r2SCAN with spin–orbit coupling gives conduction electrons in GeSbTe3 in R-3, No. 148 (remark: The undoped crystal's own electrons and holes change the coefficient by 10 μV/K or more up to 10¹⁸ per cm³ at 600 K and up to 10¹⁹ at 900 K, and the second set's often at heavier doping and lower temperature too. Those values hang on the gap, and on giving electrons and holes the same relaxation time. r2SCAN usually makes a gap too narrow. HSE06 gives these bands a gap of 0.34 eV) a Seebeck coefficient at 300 K (doping 1e+18 per cm³) of -206 μV/K, a Seebeck coefficient at 300 K (doping 1e+19 per cm³) of -81 μV/K, a Seebeck coefficient at 300 K (doping 1e+20 per cm³) of -95 μV/K and a Seebeck coefficient at 300 K (doping 1e+21 per cm³) of -46 μV/K.